DFT results

a-HfAl2O5, reaction Al-O + H2O → Al-OH + H-O of one molecule with one Al-O bond, at one 1.73 Å bond picked for a low transition state and for a low product, with the attacked Al bonded to 4 O, and the leaving O to 3 Al at angles of 116° and 125° to the bond, with the molecule beside it, before it reacts | r2SCAN+rVV10 (remark: a learned potential made the glass) | Bader effective charge of the Al being attacked 2.50 e | Bader charge of the leaving oxygen -1.65 e | Bader charge q of the O from the incoming molecule -1.42 e | Bader charge on the transferred H atom 0.64 e
amorphous Al2O3, reaction Al-O + HBr → Al-Br + H-O of one molecule with one Al-O bond, at one 1.77 Å bond picked for a low transition state, with the attacked Al bonded to 4 O, and the leaving O to 3 Al at angles of 91° and 138° to the bond, before the molecule comes | r2SCAN+rVV10 (remark: a learned potential made the glass) | Bader effective charge of the Al being attacked 2.49 e | Bader charge of the leaving oxygen -1.66 e
a-AlN, reaction Al-N + NH3 → Al-NH2 + H-N of one molecule with one Al-N bond, at one 2.06 Å bond picked for a low transition state, with the attacked Al bonded to 5 N, and the leaving N to 4 Al at angles of 99°, 116° and 137° to the bond, before the molecule comes | r2SCAN+rVV10 (remark: a learned potential made the glass) | Bader effective charge of the Al being attacked 2.43 e | Bader charge of the leaving nitrogen -2.38 e
amorphous Al3O3N, reaction Al-N + H2O → Al-OH + H-N of one molecule with one Al-N bond, at one 1.78 Å bond picked as typical, with the attacked Al bonded to 2 O and 2 N, and the leaving N to 4 Al at angles of 94°, 110° and 116° to the bond, at the transition state | r2SCAN+rVV10 (remark: a learned potential made the glass; other bonds change too; the attacked bond doesn't fully break; a higher saddle may lie on the way) | Bader effective charge of the Al being attacked 2.47 e | Bader charge of the leaving nitrogen -2.02 e | Bader charge q of the O from the incoming molecule -1.51 e | Bader charge on the transferred H atom 0.40 e